Simulation summary

| Compound | Symmetry | Functional | ΔHf [eV atom⁻¹] |
|---|---|---|---|
| monoclinic Sr3FeCu2O6 | C2/m | GGA-PBEsol | -1.90 |